Task: estimate the r2SCAN meta-GGA result for an In atom (bonded to 6 O; to 7 O without the defect; 2.47 Å from the defect) at an O vacancy (charge +2; the missing O was bonded to 4 In; nearest metals In at 2.2 Å, In at 2.3 Å, In at 2.3 Å, In at 2.5 Å and In at 3.6 Å) in amorphous In-Ga oxide (In:Ga = 2:1) (remark: not checked against measurements; a learned potential made the glass; without the cell's charged background, about 0.2 eV higher per unit of positive charge; with the core hole its sign may differ).
Answer: initial-state In 1s core-level binding energy shift relative to the In average in the defect-free film 0.24 eV and initial-state In 1s core-level binding energy shift relative to the same atom in the defect-free structure 0.27 eV